First-principles data

Formula	Case	Theory	Remark	Core-level C 1s binding-energy shift (relative to C bonded to 3 H and N in gaseous Mo(NMe2)4) [eV]	Initial-state part of the C 1s shift (relative to C bonded to 3 H and N in gaseous Mo(NMe2)4) [eV]	Final-state (screening) part of the C 1s shift (relative to C bonded to 3 H and N in gaseous Mo(NMe2)4) [eV]
dried amorphous SiO2 substrate with exposed, strained silicon sites and 1.4 × 10¹⁴ free OH groups per cm²	C atom (in C6H18MoN3; bonded to 3 H and N; one of 6 alike) of reacted Mo(NMe2)4 (split into C6H18MoN3 (on O) and C2H6N (on Si)), at a coverage of 0.69/nm²	r2SCAN ΔSCF on r2SCAN+rVV10 geometries	not checked against measurements; one small patch, and a learned potential made the glass; the surface is metastable, as it has a lower form; other products may be lower	-0.07	0.54	-0.61